With SevenNet-0+D3(BJ) (machine-learned potential), we obtain for TaMoReSe6 (Cm) a volume of 20 Å³/atom.